Relaxed structures from a DFT study of Sb on Si's site next to a vacancy of Si in Si (Fd-3m)

They can include metastable forms and reference structures, such as a clean host or a free molecule. Learned potentials proposed many of the starting structures, and made any amorphous part.

A periodic cell (SbSi254, charge +1), relaxed in DD-r2SCAN (8.5% exact exchange):
255
Lattice="-10.8755 10.8755 10.8755 10.8755 -10.8755 10.8755 10.8755 10.8755 -10.8755" pbc="T T T"
Si 10.866 10.876 -10.867
Si 6.798 9.514 -6.792
Si 12.229 9.515 -6.811
Si 9.501 12.24 -6.809
Si 13.593 8.156 -5.458
Si 10.864 10.877 -5.459
Si 8.164 8.153 -5.433
Si 5.436 10.875 -5.436
Si 9.521 4.083 -4.075
Si 6.805 6.793 -4.077
Si 12.24 6.802 -4.089
Si 4.078 9.515 -4.077
Si 9.531 9.519 -4.075
Si 6.796 12.235 -4.078
Si 4.065 14.952 -4.065
Si 4.083 4.098 -4.047
Si 5.444 2.733 -2.694
Si 10.884 2.735 -2.711
Si 16.308 2.721 -2.722
Si 8.174 5.447 -2.71
Si 13.6 5.447 -2.733
Si 2.717 5.454 -2.7
Si 5.441 8.155 -2.72
Si 10.907 8.163 -2.712
Si 8.161 10.873 -2.722
Si 5.441 13.592 -2.714
Si 2.709 16.297 -2.689
Si 14.949 1.363 -1.361
Si 12.251 4.105 -1.355
Si 9.544 6.815 -1.353
Si 6.803 9.513 -1.361
Si 4.074 12.231 -1.358
Si 6.8 14.948 -1.352
Si 4.083 1.367 -1.342
Si 9.536 1.375 -1.343
Si 20.383 1.36 -1.349
Si 1.357 4.086 -1.349
Si 6.812 4.096 -1.346
Si 4.081 6.809 -1.348
Si 1.342 14.933 -1.343
Si 4.074 17.665 -1.343
Si 1.351 20.386 -1.342
Si 5.449 0.012 0.011
Si 10.887 0.005 0.007
Si 16.301 0.001 0.003
Si 2.717 2.727 0.009
Si 13.596 2.728 0
Si 19.021 2.723 0.003
Si 8.197 2.76 0.008
Si 5.443 5.45 0.007
Si 16.301 5.439 -0.023
Si 10.976 5.539 0.011
Si 2.717 8.168 0.003
Si 8.169 8.163 0.003
Si 5.441 10.87 -0.003
Si 2.713 13.582 0.007
Si 5.439 16.305 0.008
Si 2.706 19.02 0.011
Si 12.415 6.974 1.33
Si 4.076 -1.358 1.359
Si 9.525 -1.357 1.36
Si 14.951 -1.361 1.365
Si 1.348 1.37 1.359
Si 6.822 1.385 1.359
Si 12.243 1.367 1.365
Si 17.662 1.361 1.359
Si 4.081 4.088 1.361
Si 9.579 4.142 1.359
Si 14.957 4.088 1.357
Si 1.356 6.806 1.359
Si 6.807 6.805 1.364
Si 4.079 9.518 1.365
Si 9.532 9.52 1.362
Si 1.35 12.226 1.365
Si 6.801 12.225 1.357
Si 4.075 14.944 1.361
Si 1.333 17.647 1.359
Si 16.312 -2.724 2.724
Si 2.712 0.006 2.714
Si 8.165 0.007 2.714
Si 13.595 0.002 2.723
Si 19.021 -0.001 2.715
Si -0.016 2.734 2.719
Si 5.443 2.727 2.714
Si 10.884 2.733 2.718
Si 16.305 2.722 2.719
Si 2.718 5.448 2.715
Si 8.168 5.444 2.719
Si 13.598 5.462 2.701
Si -0.004 8.164 2.719
Si 5.441 8.157 2.724
Si 10.905 8.162 2.713
Si 2.716 10.874 2.723
Si 8.162 10.87 2.721
Si -0.016 13.585 2.718
Si 5.439 13.582 2.712
Si 2.711 16.303 2.714
Si -0.009 19.025 2.714
Si 14.955 -4.083 4.083
Si 6.802 -1.357 4.064
Si 12.237 -1.361 4.08
Si 4.079 1.365 4.065
Si 9.521 1.367 4.074
Si 14.951 1.362 4.084
Si 1.353 4.092 4.067
Si 6.803 4.081 4.075
Si 12.237 4.098 4.073
Si 17.658 4.085 4.079
Si -1.367 6.811 4.079
Si 4.079 6.795 4.083
Si 9.532 6.797 4.07
Si 14.906 6.797 4.117
Si 1.356 9.518 4.084
Si 6.801 9.514 4.083
Si -4.079 9.563 4.117
Si -1.38 12.231 4.073
Si 4.078 12.232 4.08
Si 9.512 12.23 4.088
Si 1.351 14.948 4.075
Si 6.8 14.94 4.064
Si -1.363 17.666 4.075
Si 4.075 17.667 4.064
Si 12.159 9.479 4.19
Si 10.875 -5.436 5.441
Si 8.17 -2.72 5.41
Si 13.595 -2.72 5.44
Si 5.437 0 5.418
Si 10.875 0.002 5.434
Si -2.724 2.722 5.437
Si 2.716 2.73 5.416
Si 8.155 2.718 5.435
Si 13.589 2.727 5.436
Si -0.004 5.442 5.437
Si 5.44 5.43 5.442
Si 10.874 5.437 5.445
Si 2.718 8.157 5.439
Si 8.166 8.153 5.438
Si -0.009 10.879 5.436
Si 5.438 10.874 5.44
Si -2.72 13.595 5.445
Si 2.715 13.594 5.434
Si 8.153 13.593 5.441
Si -5.436 16.303 5.438
Si 0 16.313 5.435
Si 5.438 16.298 5.41
Si -5.428 5.437 5.463
Si -2.719 8.146 5.463
Si 13.571 8.148 5.507
Si -5.43 10.898 5.507
Si 10.844 10.895 5.495
Si 6.82 -4.102 6.741
Si 12.235 -4.076 6.801
Si 4.08 -1.362 6.769
Si 9.513 -1.364 6.788
Si 1.341 1.376 6.754
Si 6.791 1.353 6.786
Si 12.227 1.362 6.798
Si -1.366 4.083 6.794
Si 4.074 4.062 6.8
Si 9.51 4.073 6.8
Si -4.084 6.802 6.822
Si 1.359 6.798 6.797
Si 6.8 6.789 6.798
Si 12.218 6.774 6.841
Si -6.802 9.519 6.833
Si -1.359 9.529 6.81
Si 4.078 9.515 6.799
Si 9.495 9.51 6.829
Si 1.355 12.242 6.798
Si 6.794 12.234 6.801
Si -4.056 12.251 6.841
Si 4.081 14.956 6.788
Si 8.156 -5.439 8.145
Si 5.468 -2.75 8.077
Si 2.7 0.018 8.092
Si 8.146 -0.006 8.143
Si 0 2.718 8.146
Si 10.867 -8.149 8.177
Si 10.872 -2.715 8.154
Si 13.592 0.002 8.153
Si 5.43 2.686 8.164
Si 10.858 2.709 8.165
Si -2.716 5.434 8.169
Si 2.721 5.433 8.153
Si 8.146 5.42 8.165
Si 10.86 8.149 8.182
Si -5.441 8.158 8.184
Si 0.001 8.152 8.161
Si 5.439 8.152 8.155
Si -8.161 10.879 8.187
Si -2.704 10.884 8.187
Si 2.716 10.877 8.153
Si 8.139 10.877 8.176
Si 6.798 -6.796 9.508
Si 4.111 -4.056 9.469
Si 9.513 -4.08 9.508
Si 6.774 -1.393 9.469
Si 12.23 -1.356 9.515
Si 1.418 -1.335 9.507
Si 4.053 1.3 9.507
Si 9.488 1.342 9.52
Si -1.353 1.356 9.508
Si 6.778 4.049 9.522
Si 1.362 4.071 9.508
Si -1.354 6.794 9.524
Si 4.08 6.79 9.514
Si 9.497 6.781 9.53
Si -4.071 9.52 9.533
Si 1.362 9.519 9.518
Si 6.784 9.512 9.527
Si 3.023 -2.484 10.823
Si 5.202 -0.305 10.823
Si 10.87 -5.428 10.878
Si 8.154 -2.708 10.853
Si 0.017 -0.01 10.863
Si 10.866 -0.003 10.875
Si 8.054 2.618 10.887
Si -2.709 2.708 10.878
Si 2.728 2.701 10.863
Si 0.01 5.427 10.878
Si 5.431 5.424 10.878
Si 10.833 5.396 10.884
Si 8.144 8.15 10.882
Si -2.712 8.154 10.884
Si 2.723 8.153 10.873
Si 9.496 -6.778 12.229
Si 6.766 -4.048 12.196
Si 9.505 -1.364 12.232
Si 6.62 1.179 12.206
Si 1.352 1.366 12.211
Si 9.452 4.015 12.234
Si -1.345 4.063 12.236
Si 4.073 4.061 12.238
Si -4.072 6.79 12.236
Si 1.368 6.792 12.232
Si 6.788 6.787 12.239
Si 9.506 9.512 12.236
Sb 2.963 -0.245 13.514
Si 8.134 -5.416 13.609
Si 8.131 -0.005 13.576
Si 0.014 2.704 13.616
Si 5.432 2.688 13.588
Si -2.709 5.427 13.592
Si 2.723 5.431 13.597
Si 8.149 5.426 13.594
Si -5.436 8.154 13.589
Si 0.012 8.155 13.588
Si 5.519 -2.802 13.742
Si 6.796 4.062 14.946
Si -1.346 6.793 14.94
Si 1.363 4.082 14.964
Si 4.114 1.434 15.065
Si 2.699 2.75 16.37
Si 1.353 1.365 17.709
Si -1.357 4.075 17.672

A periodic cell (SbSi254, net moment 1 μB), relaxed in DD-r2SCAN (8.5% exact exchange):
255
Lattice="-10.8755 10.8755 10.8755 10.8755 -10.8755 10.8755 10.8755 10.8755 -10.8755" pbc="T T T"
Si 9.516 9.516 -9.515
Si 10.872 8.154 -8.152
Si 9.515 6.791 -6.788
Si 6.802 9.515 -6.794
Si 12.232 9.512 -6.789
Si 9.514 12.234 -6.798
Si 10.884 5.448 -5.416
Si 8.161 8.154 -5.428
Si 10.869 10.874 -5.436
Si 9.517 4.081 -4.074
Si 6.793 6.789 -4.08
Si 9.521 9.518 -4.06
Si 6.785 12.238 -4.09
Si 14.951 4.147 -4.007
Si 12.242 6.816 -4.045
Si 10.884 2.738 -2.707
Si 16.314 2.737 -2.705
Si 8.156 5.439 -2.717
Si 5.432 8.149 -2.726
Si 10.889 8.17 -2.683
Si 2.724 10.874 -2.724
Si 8.133 10.876 -2.731
Si 5.434 13.598 -2.722
Si 2.722 16.319 -2.724
Si 13.611 5.552 -2.604
Si 9.515 1.366 -1.364
Si 14.957 1.37 -1.35
Si 6.793 4.072 -1.369
Si 4.075 6.769 -1.386
Si 9.511 6.803 -1.352
Si 1.37 9.51 -1.365
Si 6.783 9.513 -1.364
Si 4.077 12.237 -1.362
Si 9.468 12.254 -1.379
Si 1.369 14.961 -1.36
Si 12.241 4.109 -1.34
Si 10.872 0.003 -0.002
Si 16.318 0.004 0.001
Si 2.723 2.706 -0.006
Si 8.156 2.722 -0.002
Si 13.597 2.733 0.007
Si 0.02 5.422 -0.007
Si 5.432 5.427 -0.008
Si 10.874 5.458 0.013
Si 2.725 8.143 -0.012
Si 8.139 8.156 0
Si 0.021 10.875 0
Si 5.431 10.877 -0.001
Si 10.806 10.9 -0.025
Si 2.724 13.6 0.001
Si 8.133 13.607 0
Si 0.016 16.328 0
Si 4.086 -1.359 1.36
Si 9.516 -1.361 1.36
Si 14.961 -1.36 1.36
Si 1.363 1.352 1.358
Si 6.799 1.358 1.359
Si 12.234 1.365 1.355
Si 17.675 1.365 1.358
Si -1.346 4.073 1.357
Si 4.077 4.069 1.357
Si 9.513 4.086 1.363
Si 14.951 4.097 1.368
Si 1.369 6.79 1.356
Si 6.783 6.792 1.356
Si 12.205 6.831 1.399
Si -1.338 9.517 1.358
Si 4.075 9.516 1.359
Si 9.492 9.514 1.362
Si 1.37 12.241 1.365
Si 6.783 12.239 1.362
Si -1.333 14.97 1.364
Si 4.078 14.962 1.364
Si 1.369 17.685 1.363
Si 5.443 -2.721 2.723
Si 10.872 -2.723 2.722
Si 16.318 -2.723 2.722
Si 2.718 -0.009 2.722
Si 8.157 -0.002 2.721
Si 13.597 0.002 2.709
Si 19.031 0.001 2.718
Si 0.007 2.712 2.72
Si 5.429 2.707 2.72
Si 10.875 2.723 2.717
Si 16.314 2.728 2.715
Si -2.698 5.438 2.721
Si 2.722 5.431 2.719
Si 8.13 5.423 2.719
Si 13.582 5.451 2.724
Si 0.016 8.156 2.719
Si 5.431 8.157 2.719
Si -2.68 10.88 2.733
Si 2.725 10.887 2.733
Si 8.139 10.876 2.72
Si 0.016 13.603 2.729
Si 5.432 13.602 2.727
Si -2.722 16.3 2.723
Si 2.722 16.323 2.727
Si 10.798 8.124 2.752
Si 12.205 9.476 4.045
Si 4.08 -4.071 4.09
Si 6.8 -1.362 4.084
Si 12.244 -1.363 4.067
Si 4.074 1.349 4.084
Si 9.52 1.359 4.075
Si 14.953 1.364 4.069
Si 1.364 4.073 4.081
Si 6.783 4.066 4.08
Si 12.231 4.083 4.079
Si -1.342 6.797 4.079
Si 4.076 6.797 4.079
Si 9.461 6.773 4.102
Si -4.055 9.51 4.071
Si 1.369 9.52 4.085
Si 6.783 9.52 4.084
Si -1.333 12.239 4.094
Si 9.511 12.227 4.072
Si 4.075 12.261 4.106
Si 1.368 14.968 4.095
Si 13.598 -2.727 5.428
Si 5.438 -0.005 5.445
Si 10.892 0 5.423
Si 16.307 0 5.428
Si -2.722 2.722 5.433
Si 2.719 2.712 5.445
Si 8.159 2.719 5.434
Si 13.597 2.724 5.432
Si 0.008 5.435 5.44
Si 5.433 5.437 5.438
Si 10.865 5.436 5.44
Si -2.698 8.155 5.438
Si 2.722 8.156 5.444
Si 13.582 8.152 5.424
Si 5.432 10.884 5.448
Si 10.874 10.863 5.418
Si -2.716 13.59 5.437
Si 8.156 13.592 5.437
Si 5.437 -5.431 5.453
Si 2.721 -2.712 5.454
Si 8.154 -2.723 5.451
Si 8.13 8.157 5.452
Si 0.02 10.882 5.454
Si 2.726 13.639 5.484
Si 6.785 -4.076 6.819
Si 12.243 -4.095 6.783
Si 4.078 -1.352 6.819
Si 9.543 -1.364 6.781
Si 14.953 -1.364 6.789
Si 1.348 1.358 6.799
Si 6.806 1.358 6.792
Si 12.244 1.36 6.79
Si -1.363 4.082 6.793
Si 4.079 4.078 6.798
Si 9.516 4.076 6.8
Si 14.956 4.083 6.793
Si -4.075 6.804 6.789
Si 1.364 6.795 6.803
Si 6.783 6.796 6.81
Si 12.231 6.796 6.793
Si -1.346 9.518 6.803
Si 4.077 9.519 6.807
Si 9.513 9.513 6.79
Si -4.091 12.223 6.77
Si 1.37 12.25 6.816
Si 6.793 12.245 6.804
Si 13.601 -5.484 8.112
Si 10.891 -2.729 8.148
Si 8.204 0.017 8.13
Si 5.455 2.727 8.149
Si -5.437 8.161 8.148
Si -2.721 10.877 8.144
Si -5.437 13.581 8.139
Si 8.16 -5.437 8.161
Si 5.429 -2.709 8.195
Si 2.701 0.003 8.168
Si -0.013 2.72 8.155
Si 10.892 2.725 8.151
Si -2.722 5.442 8.154
Si 2.719 5.431 8.163
Si 8.159 5.441 8.157
Si 0.007 8.155 8.164
Si 5.429 8.156 8.169
Si 10.875 8.159 8.153
Si 2.724 10.882 8.169
Si 8.156 10.877 8.154
Si 9.515 -9.511 9.51
Si 6.785 -6.77 9.529
Si 12.245 -6.816 9.501
Si 9.543 -4.094 9.512
Si 6.897 -1.387 9.454
Si 4.058 1.397 9.479
Si 9.548 1.364 9.511
Si -4.091 4.091 9.513
Si 1.348 4.076 9.518
Si 6.806 4.083 9.518
Si -6.798 6.807 9.511
Si -1.361 6.798 9.517
Si 4.074 6.792 9.526
Si 9.52 6.801 9.517
Si -4.076 9.517 9.51
Si 1.363 9.517 9.524
Si 6.799 9.516 9.517
Si -6.794 12.226 9.506
Si 1.355 -1.328 9.58
Si 4.05 -3.883 9.721
Si 10.872 -10.874 10.873
Si 8.154 -8.144 10.874
Si 5.428 -5.395 10.898
Si 8.196 -2.733 10.872
Si 2.701 2.707 10.872
Si 8.204 2.745 10.858
Si -5.444 5.448 10.875
Si -0.007 5.436 10.878
Si 5.438 5.43 10.881
Si -8.154 8.167 10.873
Si -2.72 8.158 10.874
Si 2.718 8.154 10.885
Si 8.157 8.155 10.878
Si -5.433 10.875 10.872
Sb 5.306 -0.209 11.085
Si 2.674 -2.431 11.213
Si 6.821 -4.071 12.241
Si 1.355 1.296 12.203
Si -1.354 4.061 12.233
Si 4.078 4.057 12.228
Si -4.074 6.794 12.236
Si 1.357 6.79 12.239
Si 6.8 6.791 12.238
Si 6.897 1.422 12.263
Si 2.674 -0.337 13.307
Si 5.479 -2.739 13.615
Si 0.013 2.683 13.582
Si 5.429 2.681 13.584
Si -2.714 5.428 13.597
Si 2.721 5.422 13.588
Si 4.05 1.155 14.759
Si 6.801 -6.789 14.948
Si 4.08 -4.068 14.944
Si 1.367 4.045 14.936
Si 4.08 6.786 14.947
Si -4.082 4.08 14.962
Si 6.785 4.056 14.952
Si -1.36 6.788 14.96
Si 2.735 2.604 16.199
Si 5.44 -5.432 16.308
Si 5.428 -0.023 16.271
Si 0.008 5.417 16.303
Si 5.437 5.423 16.307
Si 1.366 1.34 17.642
Si 4.075 4.007 17.604
Si 4.075 -1.367 17.654
Si -1.359 4.074 17.671
Si 2.721 -0.007 19.018
Si 0.009 2.708 19.014
Si 1.358 -1.355 20.386

A periodic cell (SbSi254, charge -1), relaxed in DD-r2SCAN (8.5% exact exchange):
255
Lattice="-10.8755 10.8755 10.8755 10.8755 -10.8755 10.8755 10.8755 10.8755 -10.8755" pbc="T T T"
Si 8.168 10.869 -8.163
Si 14.963 6.778 -6.761
Si 6.801 9.521 -6.799
Si 10.871 5.435 -5.433
Si 13.584 8.12 -5.419
Si 8.157 8.157 -5.438
Si 5.443 10.882 -5.435
Si 9.514 4.075 -4.077
Si 14.953 4.065 -4.065
Si 6.797 6.802 -4.079
Si 12.231 6.78 -4.057
Si 4.081 9.52 -4.079
Si 9.565 9.518 -4.128
Si 6.811 12.243 -4.083
Si 4.075 14.984 -4.048
Si 16.312 2.71 -2.71
Si 8.157 5.441 -2.72
Si 13.594 5.424 -2.706
Si 5.438 8.159 -2.718
Si 10.876 8.157 -2.72
Si 2.722 10.879 -2.717
Si 8.186 10.873 -2.749
Si 5.446 13.609 -2.714
Si 2.72 16.363 -2.669
Si 4.087 1.396 -1.378
Si 9.514 1.359 -1.358
Si 14.952 1.352 -1.353
Si 6.801 4.081 -1.363
Si 12.235 4.07 -1.35
Si 4.08 6.798 -1.359
Si 9.516 6.802 -1.36
Si 1.366 9.517 -1.353
Si 6.814 9.52 -1.377
Si 4.084 12.241 -1.361
Si 1.36 14.955 -1.358
Si 16.315 -0.002 0.005
Si 2.709 2.737 -0.036
Si 8.178 2.736 -0.003
Si 13.595 2.713 0.008
Si 0 5.436 0.001
Si 5.437 5.433 0
Si 10.884 5.446 0.001
Si 2.721 8.155 0.005
Si 8.156 8.159 -0.001
Si 0.005 10.875 0.008
Si 5.447 10.877 -0.009
Si 2.723 13.599 0.002
Si 5.319 0.084 0.118
Si 1.477 1.241 1.275
Si 1.323 17.654 1.35
Si 9.503 -1.353 1.367
Si 6.815 1.396 1.35
Si 12.232 1.355 1.362
Si 17.677 1.358 1.364
Si -1.31 4.028 1.362
Si 4.082 4.064 1.355
Si 9.529 4.092 1.36
Si 14.956 4.077 1.364
Si 1.36 6.793 1.364
Si 6.796 6.798 1.358
Si 12.242 6.803 1.361
Si -1.359 9.513 1.364
Si 4.081 9.518 1.357
Si 9.517 9.52 1.357
Si 1.363 12.237 1.362
Si 6.799 12.241 1.353
Si 4.071 14.966 1.367
Si -1.345 20.387 1.355
Sb 3.398 -0.68 2.039
Si 16.315 -2.715 2.717
Si 8.141 0.005 2.724
Si 13.595 0.003 2.722
Si 0.096 2.622 2.674
Si 5.473 2.737 2.729
Si 10.876 2.719 2.721
Si 16.318 2.721 2.726
Si -2.689 5.407 2.717
Si 2.725 5.426 2.712
Si 13.598 5.439 2.722
Si 8.169 5.451 2.719
Si -0.003 8.151 2.726
Si 5.433 8.155 2.717
Si 10.881 8.164 2.718
Si -2.721 10.872 2.722
Si 2.715 10.874 2.722
Si 8.155 10.879 2.715
Si 0 13.594 2.721
Si 5.436 13.599 2.714
Si 2.714 16.328 2.724
Si -0.019 18.996 2.729
Si 5.319 -2.601 2.804
Si 1.477 -1.444 3.96
Si 4.162 1.241 3.96
Si 9.514 -4.077 4.078
Si 14.952 -4.072 4.071
Si 6.815 -1.369 4.115
Si 12.232 -1.357 4.074
Si -1.313 1.335 4.054
Si 9.511 1.359 4.078
Si 14.954 1.369 4.088
Si 1.383 4.031 4.054
Si -4.064 4.074 4.087
Si 6.814 4.1 4.082
Si 12.236 4.078 4.08
Si -1.356 6.783 4.087
Si 4.073 6.793 4.077
Si 9.524 6.806 4.078
Si -4.077 9.51 4.084
Si 1.349 9.515 4.088
Si 6.79 9.517 4.071
Si -1.36 12.233 4.08
Si 4.075 12.237 4.074
Si 1.359 14.958 4.078
Si -1.381 17.655 4.082
Si 0.096 -0.046 5.341
Si 2.764 2.622 5.341
Si 16.312 -5.429 5.429
Si 13.595 -2.711 5.432
Si 10.876 0.002 5.438
Si -2.687 2.702 5.421
Si 8.159 2.723 5.442
Si 0.016 5.406 5.421
Si 5.436 5.436 5.437
Si 10.879 5.439 5.438
Si 2.712 8.151 5.44
Si 8.147 8.157 5.429
Si -5.44 10.871 5.443
Si 5.43 10.875 5.432
Si -2.72 13.59 5.438
Si 2.716 13.594 5.438
Si 8.178 -2.723 5.455
Si 5.473 0.01 5.457
Si 13.598 2.737 5.456
Si -5.43 5.442 5.452
Si -2.724 8.148 5.453
Si -0.018 10.871 5.456
Si 5.441 16.292 5.455
Si 4.076 4.028 6.747
Si 9.514 -6.796 6.794
Si 14.953 -6.784 6.784
Si 6.801 -4.082 6.8
Si 12.235 -4.069 6.789
Si 4.082 -1.364 6.783
Si 9.529 -1.359 6.811
Si 1.383 1.335 6.75
Si 6.814 1.363 6.819
Si 12.236 1.361 6.797
Si -1.357 4.075 6.794
Si 9.519 4.08 6.799
Si -4.096 6.814 6.83
Si 1.35 6.783 6.793
Si 6.792 6.797 6.797
Si 12.235 6.798 6.799
Si -6.805 9.523 6.81
Si -1.39 9.518 6.828
Si 4.074 9.513 6.796
Si 9.502 9.516 6.784
Si -4.08 12.234 6.799
Si 1.357 12.233 6.797
Si 6.787 12.235 6.789
Si 13.594 -5.425 8.144
Si 2.725 -0.007 8.145
Si 0.016 2.702 8.125
Si 2.721 5.407 8.127
Si 10.857 8.153 8.135
Si 8.143 10.875 8.144
Si -5.435 13.612 8.135
Si 10.871 -8.153 8.154
Si 8.157 -5.439 8.16
Si 5.437 -2.719 8.152
Si 10.884 -2.719 8.166
Si 8.169 0 8.17
Si 5.436 2.718 8.156
Si 10.879 2.719 8.158
Si -2.723 5.441 8.16
Si 8.153 5.437 8.156
Si -0.015 8.148 8.161
Si -5.463 8.181 8.204
Si 5.435 8.155 8.157
Si -8.162 10.88 8.172
Si -2.77 10.874 8.207
Si 2.715 10.872 8.158
Si -0.001 13.59 8.158
Si 6.797 -6.798 9.521
Si 12.231 -6.776 9.499
Si 4.08 -4.078 9.517
Si 9.516 -4.079 9.521
Si 1.36 -1.355 9.512
Si 6.796 -1.361 9.517
Si -1.355 1.368 9.502
Si 4.073 1.358 9.512
Si 9.524 1.359 9.526
Si -4.096 4.11 9.533
Si 1.35 4.074 9.502
Si 6.792 4.078 9.516
Si -1.392 6.814 9.533
Si 4.073 6.78 9.499
Si 9.513 6.793 9.512
Si 1.353 9.51 9.514
Si 6.796 9.514 9.517
Si 12.198 9.506 9.498
Si 9.494 12.239 9.499
Si -6.843 6.894 9.613
Si -4.176 9.561 9.613
Si 10.856 10.885 10.84
Si 8.157 -8.157 10.877
Si 5.438 -5.438 10.878
Si 2.721 -2.715 10.874
Si 8.156 -2.72 10.878
Si -0.003 0.006 10.87
Si 5.433 -0.002 10.874
Si -2.724 2.733 10.867
Si 2.712 2.721 10.87
Si 8.147 2.71 10.876
Si -0.015 5.442 10.867
Si 5.435 5.438 10.875
Si 10.858 5.416 10.872
Si -5.463 5.485 10.9
Si 2.717 8.147 10.866
Si -2.767 8.181 10.9
Si 8.161 8.157 10.876
Si -0.005 10.871 10.877
Si -8.242 8.275 10.994
Si 6.814 -4.096 12.24
Si 4.081 -1.363 12.237
Si 1.349 1.369 12.234
Si 6.79 1.352 12.236
Si -1.39 4.109 12.238
Si 4.074 4.077 12.232
Si 9.502 4.065 12.235
Si 1.353 6.795 12.229
Si 6.796 6.797 12.233
Si 4.076 9.513 12.232
Si -4.176 6.894 12.281
Si 5.447 -2.728 13.596
Si 2.715 0.003 13.593
Si -0.018 2.737 13.59
Si 5.43 2.713 13.594
Si 2.715 5.439 13.591
Si 8.143 5.424 13.595
Si -2.769 5.488 13.593
Si -0.005 8.158 13.59
Si 4.084 -4.08 14.96
Si 1.363 -1.357 14.956
Si -1.36 1.361 14.952
Si 4.075 1.355 14.956
Si -4.08 4.08 14.953
Si 1.358 4.078 14.952
Si 6.787 4.07 14.954
Si 2.723 -2.717 16.318
Si 0 0.002 16.313
Si -2.72 2.719 16.309
Si 2.716 2.719 16.313
Si -0.001 5.439 16.309
Si 1.359 1.359 17.677
